With rev-vdW-DF2//r²SCAN+rVV10, we obtain for the reaction Hf(NMe2)4 → HfC8H24N4(H)* (in which the surface's O-H bond parts, with what it took from the surface in brackets; Hf(NMe2)4 = tetrakis(dimethylamido)hafnium) at a full inhibitor layer of butylphosphonic acid (bound by BuPO3H2 + OH* → PC4H10O3* + H2O; 3.3 per nm²), less one molecule per cell, on a-HfO2 slab with 6.7 surface OH per nm² (1.19 nm² cell) (remark: not checked against measurements; from a constrained structure, not a true saddle; one patch of a glass that a learned potential made) an apparent activation energy relative to the separated reactants of -0.73 eV and a change in transition-state energy due to the inhibitor (inhibited − uninhibited, most favorable site on each) of 1.14 eV.
With r²SCAN+rVV10//rev-vdW-DF2, we obtain for the Cu(CH3N(CH3)CH2C(CH3)O) surface species on the (111) facet of Cu (remark: the same calculation in rev-vdW-DF2 missed its lab check) a formation energy referenced to solid Cu and gas-phase CH4, H2O, NH3 and H2 of 5.23 eV.
With r²SCAN+rVV10, we obtain for the reaction Si-H* + BuSH → Si-SBu* + H2 (BuSH = butanethiol) on hydrogen-passivated Si0.5Ge0.5(100)-(2×1) surface with a single H on every dimer atom (1.22 nm² cell) (remark: this method missed its lab check on barriers; one random arrangement of the alloy) a transition-state energy relative to the adsorbed state of 1.56 eV and an apparent activation energy relative to the separated reactants of 1.16 eV.
With rev-vdW-DF2//r²SCAN+rVV10, we obtain for SiH2(NMe2)2 adsorbed on hydroxylated monoclinic ZrO2(-111), with 4.5 bridging OH per nm² (coverage 0.75 per nm², intact) (remark: not checked against measurements; a bond of the surface opens) an adsorption energy E_ads (negative = exothermic) of -1.42 eV.
With HISS, we obtain for the C-for-Si substitution in the near-interface region of SiO2 on polar-oriented 4H-SiC (5.8 Å into the 4H-SiC from interface 1, the Si face, (0001), of 4H-SiC against SiO2, at a site bonded to 4 C, Fermi level at the VBM of 4H-SiC, against graphite and Si) (remark: one site in one model; not checked against measurements) a defect formation energy in charge state +1 of 3.67 eV and a defect formation energy in charge state 0 of 3.80 eV.
Calculations on an unsupported 2-cation-layer (111) slab cleaved from ferroelectric o-Hf0.5Zr0.5O2 (Pca21) (polar axis c, Hf and Zr in alternate planes, with 4 H2O taken up on each face per 45 Å² cell) with r²SCAN+rVV10 (remark: not checked against measurements) yield a mean d(M–O_3c) at the P⁺ surface of 2.11 Å, a mean Bader charge q_B of μ_3-O at the surface on the positive side of the polarization of -1.32 e, a mean d(M–O_4c) at the P⁺ surface of 2.19 Å, a mean Bader charge q_B of μ_4-O at the surface on the positive side of the polarization of -1.35 e, a mean metal–OH distance for OH bonded to 1 metal atom at the positive polar face of 2.12 Å and a ⟨q_Bader⟩ for OH coordinated by 1 cation on the positive polar face of -0.70 e.
Calculations on the reaction Al(CH3CH(CH2)CH3)Cl2* → AlCl2* + CH3CH(CH2)CH3* on Al/Rh-terminated RhAl(110) with rev-vdW-DF2 (remark: this method missed its lab check; an earlier saddle may be higher) yield an intrinsic activation energy of the surface step, from the adsorbed reactant of 0.35 eV and an energy of the activated complex relative to the reactant in the gas phase of -1.70 eV.
Calculations on the etch step (*O)SiF3 + HF(g) → *OH + SiF4(g) (HF breaking the last Si-O back bond; once the site has reacted with 1 HF) on amorphous SiO2 with 4.1 F per nm² (at the Si that starts bonded to F at 1.56, F at 1.57, F at 1.57 and O at 1.61 Å, whose 1.61 Å bond breaks, 1.45 nm² cell) with HSE06-D3(BJ)//r²SCAN+rVV10 (remark: one edge is a state of the slab's back; one patch of a glass that a learned potential made; one site of one small amorphous model; the surface is metastable, as it has a lower form) yield an E_LUMO of the reacted slab (E_vac = 0, any gas product removed) of -2.34 eV.